According to ωB97X-D3(BJ), gaseous NbF5(NHMe2)⁺ (doublet, in loosely held pieces, cation of: (dimethylamine)pentafluoroniobium) has a Nb-F distance (min.) of 1.821 Å and an interatomic distance d(Nb-N) of 4.668 Å.